DFT results

Compound	Space group	Case	Functional	net Bader charge of silver [e]	Local magnetic moment on Ag [Bohr magnetons]	Ω_rel [Å3]	Nearest Ag–Rh separation [angstrom]	Nearest Ag–Al separation [angstrom]
RhAl	Pm-3m	Ag_Al	DFT-r2SCAN	-0.11	0	4.6	2.67	2.95